DFT results

When Ca2AlGeP [P21/m] is calculated with DFT (r2SCAN), the formation energy relative to the convex hull is 36 meV atom⁻¹, the energy of cohesion is 3.90 eV/atom and the crystal density is 2.95 g/cm3.